Computed values

With r2SCAN, we obtain for TiMo2Co2Si3 (#63) (remark: doubtful: the cell and its end members may not have kept one structure) an excess enthalpy over a mechanical mixture of Cmcm Ti3Co2Si3 and Cmcm Mo3Co2Si3 of -65.83 meV/atom.